Simulation summary

Within MS-B86bl, IrPtCu6 [P4/mmm, #123] (remark: doubtful: it includes the strain energy of another functional's geometry) is found to have a formation energy per atom of 0.00 eV/atom. Within PBEsol, ordered In0.5Al0.25Ga0.25Sb0.25As0.75 [Cm, #8] is found to have a G_H of 29.72 GPa, an isotropic Young's modulus in the Voigt–Reuss–Hill (VRH) scheme of 76.05 GPa, an isotropic Poisson ratio (VRH) of 0.280, a hardness (Vickers, empirical estimate) of 4.487 GPa, an aggregate compressional wave velocity V_P of 4.316 km s⁻¹ and a v_t (polycrystal) of 2.388 km s⁻¹. Within HSE06, V2Co3Al [P4/mmm, #123] is found to have a formation energy per atom of -0.37 eV/atom. GeSb3 [R-3m, #166] was studied in PBEsol, where its calculated E_g equals 0.00 eV.